First-principles data

compound	case	method	remark	mean energy of the minority-spin V d level in the conduction band relative to the VBM [eV]	bottom of the minority-spin vanadium d level in the conduction band above the valence band edge [eV]	upper edge of the minority-spin V d resonance in the conduction band relative to the VBM [eV]	filling fraction of the minority-spin V d level resonant with the conduction band [%]	localisation on V of the minority-spin V d level resonant in the conduction band [%]
4H-SiC (space group P6₃mc) with 1.56% of the Si atoms replaced by V (7.6×10²⁰ cm⁻³)	periodic neutral impurity centers of C1h symmetry, pseudo-cubic site with a first shell of 4 C, pristine r2SCAN lattice vectors, non-SOC calculation	HSE06 on r2SCAN geometries	not checked against measurements; another form is close in energy, and other methods may prefer it	3.76	3.21	4.45	0.0	51
ZnO:V (P63mc, [V] = 1.2×10²¹ cm⁻³, 2.78% of Zn sites)	regularly spaced neutral dopants, constrained to the pristine r2SCAN cell, no SO coupling	TASK on r2SCAN geometries	not checked against measurements	5.34	4.93	5.62	0.0	71